Calculated properties

When Ag3Cu (space group P4/nmm) is calculated with PET-OMAD-S (machine-learned potential), the bulk modulus is 122 GPa.

We ran PET-OMat-S (machine-learned potential) on Ag2Al2Se3Te (space group C2) and found that its bulk modulus is 48 GPa.

We ran GGA-PBEsol on HfRhPdSn (space group F-43m) and found that its bulk modulus is 182 GPa.

We ran HSE on TiSb4 (space group Cmmm) and found that its bulk modulus is 50 GPa.

When Ba2Ag (space group P-3m1) is calculated with GGA-PBEsol, the bulk modulus is 11 GPa.

When TaNb5Cd4 (space group Cmmm) is calculated with PET-MAD-S 1.6 (machine-learned potential), the bulk modulus is 105 GPa.

When InCdTiCl6 (space group P312) is calculated with GGA-PBEsol, the bulk modulus is 19 GPa.

When Zr4Fe2As3 (space group Amm2) is calculated with GGA-PBEsol, the bulk modulus is 153 GPa.